Simulation summary

BaCuScS3 [Cmcm, orthorhombic], Eu dopant on a Cu site (Eu_Cu); HSE06 (remark: further charges may be stable); ε(2+/+) − E_v 0.25 eV; E_c − ε(2+/+) 1.52 eV